DFT results

| Crystal | Space group | System | Method | Remark | Result |
|---|---|---|---|---|---|
| Pr4O5Se | Pm | - | r2SCAN | - | formation energy -3.32 eV per atom |
| ScAl2B6 (scandium aluminum boride) | P6/mmm | - | r2SCAN | - | volume 8.9 Å³ per atom |
| NaYZnSe3 (sodium yttrium zinc selenide) | Cmcm | - | r2SCAN+rVV10 | - | net magnetic moment 0.00 μB per atom |
| Sr-Mg-Pt compound SrMg2Pt | Cmcm | - | r2SCAN | - | mean absorption of a small sphere in water from 700 to 1350 nm 5.8 μm² per μm³; mean absorption of a small sphere in water from 400 to 700 nm 31.1 μm² per μm³ |
| CsHICl | P4/mbm | - | r2SCAN+rVV10 | - | density 3.53 g/cm³; energy above competing phases 35 meV/atom; cohesive energy 2.67 eV/atom |
| Nb3Co2Rh4B6 (niobium cobalt rhodium boride) | P1 | - | r2SCAN | - | density 9.05 g/cm³; cohesive energy 6.39 eV/atom; states at Fermi level 0.33 per eV per atom |
| TlTcO4 (thallium pertechnetate) | P213 | - | HSE06 | - | calculated least direct gap 3.74 eV; calculated band gap with spin-orbit coupling 3.68 eV |
| ScCr3Se4S2 | P-1 | - | HSE06 | - | largest atomic moment 2.93 μB; magnetisation 0.51 T; lead of parallel spins over the best other order 17 meV per magnetic atom |
| Rb2Ti6O13 | C2/m | - | r2SCAN, on the structure from r2SCAN, of the electrons alone, at long wavelengths | - | refractive index in r2SCAN 1.927; birefringence in r2SCAN 0.438 |
| CsSbO(OH)2 | P21/m | - | HSE06 | without LO-TO splitting | highest zone-center phonon frequency 3134 cm⁻¹ |
| CsCl-type LuHg | Pm-3m | - | PBEsol with the coupling to phonons | - | Sommerfeld coefficient γ 4.07 mJ/(mol K²) |
| Ra-Au compound Ra3Au | Immm | - | PBEsol with the coupling to phonons | - | Sommerfeld coefficient γ 9.63 mJ/(mol K²) |
| NaPF6 | R-3m | - | r2SCAN | without LO-TO splitting | highest zone-center phonon frequency 815 cm⁻¹ |
| NaCdF3 (sodium cadmium fluoride) | R-3 | - | r2SCAN | - | formation energy -2.65 eV per atom |
| BaHSI | R3m | - | r2SCAN+rVV10 | - | energy above competing phases 28 meV/atom |
| Ni-Al-Sn compound Ni5Al4Sn | P4/mmm | - | r2SCAN | - | resistivity at 300 K 10.4 μΩ cm |
| K4Ba2Bi2O (potassium barium bismuth oxide) | I4/mmm | - | HSE06 | - | calculated least direct gap 1.28 eV; calculated band gap with spin-orbit coupling 0.75 eV |
| Cs2HF | P4/mmm | - | the Bethe-Salpeter equation (on r2SCAN's bands) | - | binding energy of the lowest singlet exciton by the Bethe-Salpeter equation 0.585 eV; height of the first bright exciton above the lowest singlet 0.000 meV; total oscillator strength of the first bright exciton 0.73 per nm³; best-polarised oscillator strength of the first bright exciton 2.2 per nm³; height of the lowest singlet exciton above the lowest triplet 581.3 meV |
| BaInAsO | Cmc21 | - | r2SCAN | - | volume 25.9 Å³ per atom |
| Y3Sc4Pb3C2 (yttrium scandium lead carbide) | I4/mmm | - | r2SCAN | - | formation energy -0.82 eV per atom |
| LuFe2B6 (lutetium iron boride) | Immm | - | r2SCAN | - | bulk modulus 216 GPa |
| Cs2U2O7 (cesium diuranate) | C2/m | - | r2SCAN | - | density 6.48 g/cm³; energy above competing phases 7 meV/atom; cohesive energy 5.96 eV/atom |
| Li-Ca-Cu-Bi compound LiCa2CuBi4 | P-4m2 | - | r2SCAN+rVV10 | - | net magnetic moment 0.00 μB per atom |
| La4MgRh6Ge6 (lanthanum magnesium rhodium germanide) | Im-3m | - | PET-MAD, quasi-harmonic to first order, on a structure that the potential relaxed and DFT didn't | - | mean linear thermal expansion at 300 K by a learned potential 10.5 10⁻⁶/K; mean linear thermal expansion from 300 to 1000 K by a learned potential 10.8 10⁻⁶/K; mean Grüneisen parameter at 300 K by a learned potential 1.51; thermal pressure coefficient at 300 K by a learned potential 3.03 MPa/K; thermal expansion along a at 300 K by a learned potential 10.5 10⁻⁶/K; thermal expansion along b at 300 K by a learned potential 10.5 10⁻⁶/K |
| NaZr2CO2 | P-3m1 | - | r2SCAN | - | resistivity at 300 K of a square wire 8 nm wide in r2SCAN 30.2 μΩ cm |
| LiThBiO (lithium thorium bismuth oxide) | P4/nmm | temperature: 300 | Boltzmann equation in PET-MAD, on a structure that the potential relaxed and DFT didn't | - | mean lattice thermal conductivity at 300 K by the Boltzmann equation in a learned potential 5.19 W/(m K); lattice thermal conductivity in its best direction at 300 K by the Boltzmann equation in a learned potential 6.63 W/(m K); lattice thermal conductivity in its worst direction at 300 K by the Boltzmann equation in a learned potential 2.30 W/(m K); ratio of the best direction's lattice thermal conductivity to the worst's at 300 K by the Boltzmann equation in a learned potential 2.89; mean lattice thermal conductivity with one isotope of each element at 300 K by the Boltzmann equation in a learned potential 5.29 W/(m K); mean width of the phonons, as a share of their frequency, at 300 K by the Boltzmann equation in a learned potential 1.5 % |
| MgGaF3 (magnesium gallium fluoride) | R3m | - | r2SCAN+rVV10 | - | formation energy -2.92 eV per atom |
| GaGeTe | R-3m | - | r2SCAN+rVV10 | - | calculated band gap 0.50 eV |
| Pd3Tl7 | P63mc | - | a learned potential, quasi-harmonic to first order, on a structure that the potential relaxed and DFT didn't | - | mean linear thermal expansion at 300 K by a learned potential 23.7 10⁻⁶/K; mean Grüneisen parameter at 300 K by a learned potential 2.73; thermal pressure coefficient at 300 K by a learned potential 5.03 MPa/K; thermal expansion along a at 300 K by a learned potential 34.9 10⁻⁶/K; thermal expansion along b at 300 K by a learned potential 34.9 10⁻⁶/K; thermal expansion along c at 300 K by a learned potential 1.2 10⁻⁶/K |
| NaMn2O4 (sodium manganese oxide) | P2/m | - | r2SCAN+U | the magnetic order is undecided | net magnetic moment 1.00 μB per atom |
| RaAsS3 | P21/c | - | HSE06 | - | calculated band gap 3.31 eV |
| NiAs-type NbS | P63/mmc | - | phonons alone in PBEsol, at 300 K | - | mean free path of electrons at 300 K 2.5 nm |